Simulation summary

[HSE06] PbPdSe2O6 [C2/c, no. 15]: density = 5.730 g/cm³, mean distance to the nearest neighbour = 1.823 Å, lattice constant a = 8.190 Å, lattice constant b = 5.186 Å, lattice constant c = 15.51 Å, β of the conventional cell = 92.87 °
[r2SCAN] rutile NiF2 [P42/mnm]: net moment = 0.00 μB/atom
[LDA] N2O [Pnma] (remark: doubtful): hole mass (harmonic mean over directions) = 2.916 m_e
[PET-MAD-S 1.6 (machine-learned potential)] LaTaP2 [R-3m, no. 166]: volume = 20.5 Å³/atom
[HSE06] CaRh3Ga2 [P6/mmm, no. 191]: elastic constant C33 = 247.2 GPa, elastic constant C44 = 75.91 GPa, Poisson's ratio (Hill average) = 0.298, longitudinal speed of sound in a polycrystal = 5.299 km/s, transverse speed of sound in a polycrystal = 2.842 km/s, elastic Debye temperature = 366.6 K
[r2SCAN] Co2NiAl5 [I4mm], -1.2% uniaxial strain along [100]: lattice constant c = 12.61 Å, density = 5.239 g/cm³, mean distance to the nearest neighbour = 2.476 Å, shortest distance from Co to its first shell of neighbours = 2.434 Å, longest distance from Co to its first shell of neighbours = 3.203 Å, mean transverse strain = 0.613 %
[PBEsol] Ca2ZrSnS6 [P21/c, no. 14], biaxially strained by -0.8% in the (001) plane: mean electron mass = 0.52 m_e
[HLE17] C6H7FO3 [P1, no. 1]: calculated smallest direct gap = 6.330 eV
[sX-LDA] PdNiSi2 [P4mm, no. 99]: density of states within about 0.2 eV of the Fermi level = 0.228 states/eV per atom, mean Fermi velocity = 9.053 10⁵ m/s
[rigid-ion Morse (force field)] NiTiO3 [Pnma, no. 62]: shear modulus (Hill average) = 104.4 GPa, Young's modulus (Hill average) = 264.6 GPa, Poisson's ratio (Hill average) = 0.267, longitudinal speed of sound in a polycrystal = 7.981 km/s, transverse speed of sound in a polycrystal = 4.502 km/s, elastic Debye temperature = 693.0 K
[LDA] GaAsAl4N2P4 [Cm, no. 8] (remark: doubtful: it includes the strain energy of another functional's geometry): energy of formation = -0.54 eV/atom
[PBEsol] MgVH6 [R-3m, no. 166]: calculated band gap = 0.00 eV
[r2SCAN] LaPdCuZn [R3m, no. 160], biaxially strained by -1% in the (0001) plane: lattice constant a = 4.315 Å, lattice constant c = 14.78 Å, density = 7.821 g/cm³, mean distance to the nearest neighbour = 2.658 Å, shortest distance from Pd to its first shell of neighbours = 2.570 Å, longest distance from Pd to its first shell of neighbours = 3.122 Å
[r2SCAN] Mg2BeCd2HgTe6 [Pm]: hole mass (harmonic mean over directions) = 0.289 m_e
[rev-vdW-DF2] SiSSe [P21/c, no. 14], uniaxial strain ∥ [001]: -2%: volume = 24.6 Å³/atom
[rMS-RPBEl] Nb3Pt2 [P63/mmc, no. 194], lattice parameters set to Mo3Pt2 values: calculated band gap = 0.00 eV
[r2SCAN] YAgCuPb [F-43m]: density of states within about 0.2 eV of the Fermi level = 0.325 states/eV per atom, mean Fermi velocity = 8.847 10⁵ m/s, shear modulus (Hill average) = 16.22 GPa, Young's modulus (Hill average) = 45.48 GPa, elastic constant C11 = 85.21 GPa, elastic constant C12 = 73.50 GPa
[r2SCAN] FePdNi [C2/m, no. 12]: net moment = 1.36 μB/atom
[DD-r2SCANH] Cd2GeSe4 [I-42m, no. 121]: calculated band gap = 2.57 eV
[PET-OMAD-S (machine-learned potential)] V6C3P [R3]: volume = 10.9 Å³/atom
[PET-OMat-S (machine-learned potential)] In8P3Sb5 [Cm], Cm order with 54% unlike pairs: volume = 32.4 Å³/atom
[MACE-MPA-0 (machine-learned potential)] Ca2Ir4InGe3 [P-4m2, no. 115], uniaxial strain ∥ [001]: -3.6%: energy relative to the unstrained cell = 5.476 meV/atom, uniaxial stress, positive in tension = -2.428 GPa
[PBEsol] BiSb3Te6 [C2/c, no. 15]: lattice constant a = 7.542 Å, lattice constant b = 22.41 Å, lattice constant c = 7.790 Å, density = 7.152 g/cm³, mean distance to the nearest neighbour = 3.079 Å, β of the conventional cell = 109.0 °
[PBEsol] RuO2 [P42/mnm], +6.75% shear strain between [100] and [001] (remark: doubtful: two programs disagree under PBEsol): reflectance at 589 nm = 34.04 %, extinction coefficient at 589 nm = 1.272, extinction coefficient at 193 nm = 1.273